Calculated properties

DFT-r2SCAN predicts that 1T-TaS2 [P-3m1, no. 164] has a density of states within about 0.2 eV of the Fermi level of 0.505 states/eV per atom and a mean Fermi velocity of 5.318 10⁵ m/s.

HISS predicts that orthorhombic Pd2Ta [Immm, no. 71] has a density of states within about 0.2 eV of the Fermi level of 0.452 states/eV per atom and a mean Fermi velocity of 6.406 10⁵ m/s.

DFT-HSE06 gives cubic Al7Hf [Fm-3m, no. 225] a density of states within about 0.2 eV of the Fermi level of 0.460 states/eV per atom.

r²SCAN+rVV10 predicts that cubic Lu4O [Pm-3m, no. 221] has a density of states within about 0.2 eV of the Fermi level of 1.243 states/eV per atom.

DFT-HSE06 predicts that hexagonal Al3Ga2ZnMg3 [P-62m, no. 189] has a density of states within about 0.2 eV of the Fermi level of 0.265 states/eV per atom.

DFT-r2SCAN predicts that hexagonal Ta2N [P63/mmc, no. 194] has a density of states within about 0.2 eV of the Fermi level of 0.481 states/eV per atom.

r²SCAN+D3(BJ) gives rhombohedral TaSe2 [R-3m, no. 166] (+3% isotropic strain within the (0001) plane) a density of states within about 0.2 eV of the Fermi level of 0.628 states/eV per atom, a mean Fermi velocity of 4.487 10⁵ m/s, an energy relative to the unstrained cell of 19.23 meV/atom and a mean in-plane stress, positive in tension of 4.332 GPa.

rVV10 gives Hf2ZrS4Te2 [P3m1] a density of states within about 0.2 eV of the Fermi level of 0.270 states/eV per atom, a shear modulus (Hill average) of 20.39 GPa, a Young's modulus (Hill average) of 50.87 GPa, an elastic constant C11 of 98.46 GPa, an elastic constant C12 of 20.64 GPa and an elastic constant C13 of 12.59 GPa.

DFT-HSE06 gives orthorhombic Al3PtWTi [Amm2, no. 38] (-1% strain applied along the [010] axis) a density of states within about 0.2 eV of the Fermi level of 0.202 states/eV per atom, an energy relative to the unstrained cell of 0.649 meV/atom and a uniaxial stress, positive in tension of -1.517 GPa.

DFT-HSE06 gives L12 Rh3Nb (-3% isotropic strain within the (110) plane) a density of states within about 0.2 eV of the Fermi level of 0.357 states/eV per atom, a mean Fermi velocity of 7.056 10⁵ m/s, an energy relative to the unstrained cell of 51.56 meV/atom and a mean in-plane stress, positive in tension of -19.78 GPa.

r²SCAN+D3(BJ) predicts that cubic InSrF6 [Fm-3m, no. 225] (in the CaInF6 lattice) has a density of states within about 0.2 eV of the Fermi level of 1.783 states/eV per atom.

DFT-PBEsol gives Ca2HfVN4 [P2/m] (on the lattice of Ca2HfTaN4) (remark: doubtful: the cells may be in different spin or electronic states, so their differences needn't come from the stated change) a density of states within about 0.2 eV of the Fermi level of 0.406 states/eV per atom.

DFT-HSE06 predicts that tetragonal RuAl2 [P4/mmm, no. 123] has a density of states within about 0.2 eV of the Fermi level of 0.139 states/eV per atom.

DFT-PBEsol predicts that orthorhombic TiZr2HfN2 [Amm2, no. 38] has a density of states within about 0.2 eV of the Fermi level of 0.502 states/eV per atom, a Drude plasma energy (mean over directions) of 3.738 eV and a resistivity times mean free path, ρλ (mean over directions) of 14.24 10⁻¹⁶ Ω m².

DFT-HSE06 predicts that monoclinic PtVGe [P21/m, no. 11] has a density of states within about 0.2 eV of the Fermi level of 0.327 states/eV per atom, a shear modulus (Hill average) of 90.75 GPa, a Young's modulus (Hill average) of 238.0 GPa, a Poisson's ratio (Hill average) of 0.311, a longitudinal speed of sound in a polycrystal of 5.184 km/s and a transverse speed of sound in a polycrystal of 2.712 km/s.

BEEF-vdW gives tetragonal CoTi5 [P4/mmm, no. 123] a density of states within about 0.2 eV of the Fermi level of 1.318 states/eV per atom and a largest spin moment on one atom of 0.000 μB.